Computed values

When sulfur on the nitrogen site adjacent to sulfur on the nitrogen site in wurtzite aluminum nitride [P6<sub>3</sub>mc, no. 186] (charge -1, spin 1/2, about Cs symmetry, nucleus: Al with 4 N at 1.86 to 1.89 Å, 4.96 Å from the atom with the most spin, mean of 2 alike) is calculated with DD-PBE0 on HSE06 geometries (remark: the isotropic part lacks core polarization), the a<sub>iso</sub>(²⁷Al) is 33.1 MHz and the axial part b of the aluminum-27 hyperfine interaction (A∥ = A<sub>iso</sub> + 2b) is 1.50 MHz.
We ran PBEsol on HSE06 geometries on an aluminum vacancy adjacent to hafnium on the aluminum site in alpha-alumina (charge -1, spin 1/2, about C1 symmetry, nucleus: Al with 6 O at 1.84 to 1.99 Å, 1.99 Å from the atom with the most spin) (remark: the isotropic part lacks core polarization) and found that its a<sub>iso</sub>(²⁷Al) is -11.6 MHz and its axial part b of the aluminum-27 hyperfine interaction (A∥ = A<sub>iso</sub> + 2b) is 0.49 MHz.